Computed values

GGA-PBEsol predicts that a neutral carbon interstitial in Hf12ZrAl3 (P4/mmm) (32-atom host supercell) has a density of states N(E) averaged over approximately EF ± 0.4 eV of 0.922 states/eV per atom. HSE gives Sn substituting for V in VIr3 (Pm-3m) (1 in 8) a density of states N(E) averaged over approximately EF ± 0.4 eV of 0.342 states/eV per atom. r2SCANh predicts that BiSb11Te12 (P-3m1) (middle one of the dopant pairs) (remark: doubtful: it includes the strain energy of another functional's geometry) has a pair binding energy (negative = bound) of 0.001 eV. DFT-LDA predicts that Co substituting for Ir in V6IrNi (Pm-3) (1 in 4) has a density of states N(E) averaged over approximately EF ± 0.4 eV of 1.102 states/eV per atom. r²SCAN gives a neutral hydrogen interstitial in Cu2Cr3AsS8 (R-3m) (28-atom host supercell) a density of states N(E) averaged over approximately EF ± 0.4 eV of 0.285 states/eV per atom, an electron spin polarization in an energy window around EF of 31.81 %, a total magnetic moment per cell of 15.97 μB and a largest atomic spin magnetic moment of 2.788 μB. PET-OMat-S (machine-learned potential) gives a gallium atom occupying a mercury lattice site (9-fold site) in Ca5Hg3 (Fmmm) (1 out of 12) a ΔE_sub of 0.22 eV. r²SCAN gives Sn substituting for Zn (5-fold site) in Sr2PdZn3Ga4 (C222) (1 in 9) a density of states N(E) averaged over approximately EF ± 0.4 eV of 0.407 states/eV per atom. r²SCAN gives Ti4Mo (P21/m) a volume of 16.7 Å^3/atom.